Computed values

orthorhombic scandium zinc rhodium oxide ScZnRhO4 in Imma, neutral zinc monovacancy, 28-atom supercell by r²SCAN -> total spin moment m_s of the cell 1.96 μB, maximum spin magnetic moment on a single atom 0.322 μB
cubic RuPd7 intermetallic in Fm-3m, molybdenum at the ruthenium position, 1/4 substitution by HISS (remark: doubtful) -> total spin moment m_s of the cell 16.38 μB, maximum spin magnetic moment on a single atom 3.115 μB
trigonal Ga6PAs5 in P31m, neutral arsenic monovacancy (site 1 of 2), 36-atom supercell by TASK (remark: doubtful) -> total spin moment m_s of the cell 0.250 μB, maximum spin magnetic moment on a single atom 0.054 μB
tetragonal hafnium vanadium tungsten oxide HfV2WO10 in P4, titanium at the vanadium position, 1/4 substitution by PBEsol+SOC -> total spin moment m_s of the cell 1 μB, maximum spin magnetic moment on a single atom 0.241 μB, maximum absolute local orbital moment 0.011 μB
monoclinic HgIn2Se2Te2 in C2, lead at the indium position (site 1 of 2), 1/10 substitution by TM (remark: doubtful) -> total spin moment m_s of the cell 0.499 μB, maximum spin magnetic moment on a single atom 0.063 μB
Mo4GaS8 in F-43m, W substituting for Mo, 25% W by HSE -> total spin moment m_s of the cell 1 μB, maximum spin magnetic moment on a single atom 0.219 μB
cubic FeCoNiAl intermetallic in F-43m, ruthenium at the cobalt position, 1/8 substitution by HSE12s (remark: doubtful) -> total spin moment m_s of the cell 47 μB
rhombohedral calcium iridium oxide Ca4IrO6 in R-3c, cadmium at the iridium position, 1/4 substitution by LDA -> total spin moment m_s of the cell 5 μB, maximum spin magnetic moment on a single atom 0.899 μB
ScMnAsO in P4/nmm, Hf substituting for Sc, 1 in 8 by LDA (remark: doubtful) -> total spin moment m_s of the cell 11.61 μB
monoclinic SO3 in P21/c, phosphorus at the oxygen position (site 2 of 3), 1/24 substitution by r²SCAN+rVV10 -> total spin moment m_s of the cell 1 μB, maximum spin magnetic moment on a single atom 0.355 μB
tetragonal Y2O2BrI in P4mm, neutral bromine monovacancy, 48-atom supercell by r²SCAN+rVV10 -> total spin moment m_s of the cell 1 μB, maximum spin magnetic moment on a single atom 0.026 μB
orthorhombic potassium sodium iron oxide K2NaFeO3 in Cmme, arsenic at the oxygen position (next to 1 Fe), 1/12 substitution by AM05 -> total spin moment m_s of the cell 1 μB, maximum spin magnetic moment on a single atom 3.567 μB